Calculated properties

- MgSn7 (I4/mmm): DFT-PBE formation enthalpy 0.03 eV/atom
- NiBaSi (P4/nmm, no. 129): r2SCAN+rVV10 formation enthalpy -0.52 eV/atom
- Nb5C3Te4 (P-3m1): DFT-PBE formation enthalpy -0.50 eV/atom
- MgPdGa2 (Cmcm): DFT-r2SCAN formation enthalpy -0.48 eV/atom
- Pt11Gd2 (P6/mmm, no. 191): DFT-PBE formation enthalpy -0.62 eV/atom
- strontium metaphosphate (SrP2O6) (Cc, no. 9): DFT-r2SCAN formation enthalpy -2.66 eV/atom; vs expt.: SrP2O6 (phase not stated): formation enthalpy -587.5 kcal/mol (derived from vapour pressure data, Knudsen effusion)
- BeMoN2 (R3m): DFT-r2SCAN formation enthalpy -0.91 eV/atom
- RbCrF4 (P4/mbm): DFT-r2SCAN formation enthalpy -3.14 eV/atom
- tetragonal potassium hexafluoroantimonate(V) (P42/mcm, no. 132): DFT-r2SCAN formation enthalpy -2.77 eV/atom
- Rb2SbBrCl4 (C2): r2SCAN+rVV10 formation enthalpy -1.62 eV/atom
- Sr2ScOsO6 (Fm-3m): DFT-r2SCAN formation enthalpy -2.78 eV/atom
- Na2Ca(OH)2S·6H2O (P4mm, no. 99): r2SCAN+rVV10 formation enthalpy -1.24 eV/atom